## HfTeS2 (P21/m), freestanding sheet, 1L
optB88-vdW results
workfunction: 4.8 eV

## Cd4HgTe5 (I-4)
r²SCAN+D4 results
direction-averaged hole mass mh (harmonic mean): 0.171 mₑ

## NbZrCN (P4/mmm), (110) surface plane, 4.5 Å slab
PET-OMat-S (machine-learned potential) results
surface energy: 1.3 J/m²

## zinc-blende SnGe
DFT-PBE results
incompressibility: 45 GPa

## Pb3ZrTi2O9 (Pmm2), N_O (site 2 of 6), 11.1% N-doped
DFT-PBEsol results
computed widest gap in the density of states around EF: 1.513 eV
computed highest occupied to lowest unoccupied eigenvalue gap: 0.000 eV

## In3Al5P8 (Cm), Se_P (site 8 of 8), substituted fraction x = 1/16
DFT-r2SCAN results
remark: doubtful: it includes the strain energy of another functional's geometry
substitution energy: 0.7 eV

## PtCuAl4 (I422)
EAM (force field) results
mean atomic volume: 16 Å^3/atom

## zinc-blende aluminium phosphide, (110) surface plane, 3.8 Å slab
DFT-PBE results
remark: doubtful: it includes the strain energy of another functional's geometry
surface energy: 0.7 J/m²

## NiCuAl (Imm2), (100) surface plane, 5.5 Å slab
DFT-PBE results
mean NN distance: 2.441 Å
vertical distance between the film's topmost and bottommost nuclei: 4.069 Å
minimum nearest-neighbour distance: 2.406 Å

## GaAlN2 (R3m), (11-20) surface plane, 7.8 Å slab
DFT-PBEsol results
surface energy: 2.2 J/m²

## In3AlP3As (P3m1), Si substituting for P (next to 1 Al and 3 In), 16.7% Si
HSEsol results
remark: doubtful
net μ_spin per cell: 0.000 μ_B
maximum site-projected spin moment: 0.000 μ_B

## Sb2STe2 (R3m), S_Sb⁰ (3-fold site), 35 atoms/cell
DFT-PBE results
computed highest occupied to lowest unoccupied eigenvalue gap: 0.000 eV

## BeZnO2 (I-42d), Ag_Zn, substituted fraction x = 1/10
PBE+D3(BJ) results
remark: doubtful: it includes the strain energy of another functional's geometry
substitution energy: 3.8 eV

## MgCdO2 (P4/mmm)
DFT-r2SCAN results
remark: doubtful: it includes the strain energy of another functional's geometry
alloy formation enthalpy from the Fm-3m parent compounds MgO and CdO: 166.5 meV atom⁻¹

## Li2ClF (P4/mmm), (110) surface plane, 21.2 Å slab
HSE06+D3(BJ) results
electron affinity: 1.0 eV

## Bi2Te3-type diindium tritelluride, (11-20) surface plane, 6.4 Å slab
DFT-PBEsol results
surface energy: 0.5 J/m²

## Nb3HfO8 (Immm), N substituting for O (site 3 of 5), 1 in 16
DFT-PBEsol results
substitution energy: 2.8 eV

## Y2O3 (yttrium(III) oxide) (R-3c), H_i⁰, 30-atom supercell, O-rich conditions
DFT (LDA) results
remark: doubtful: it includes the strain energy of another functional's geometry
defect formation energy: 1.9 eV

## MgCdZn4O6 (Cm), (010) surface plane, 10.0 Å slab
vdW-DF-cx results
ionisation energy: 6.4 eV

## SnSi3Ge4 (R3m), Ga_Si (site 1 of 3), substituted fraction x = 1/12
DFT-PBE results
DOS within ~0.4 eV of EF: 0.091 states/eV per atom

## CdHgSSe (R3m)
HSE03 results
computed bandgap: 0.6 eV

## θ-aluminium oxide, (001) surface plane, 22.0 Å slab
DFT-PBE results
electron affinity: 3.7 eV
measured: Al2O3 (amorphous): electron affinity = 3 eV

## β-PdCu, (110) surface plane, 18.8 Å slab
DFT-PBEsol results
surface energy: 1.7 J/m²

## Ge2STe (Cm)
DFT (LDA) results
enthalpy of formation: -0.2 eV/atom